Simulation summary

## Rb6BiAsS8 [P-43m, cubic]
WC results
remark: doubtful: it includes the strain energy of another functional's geometry
enthalpy of mixing ΔH_mix from the I-43m end members Rb3BiS4 and Rb3AsS4: 1.811 meV atom⁻¹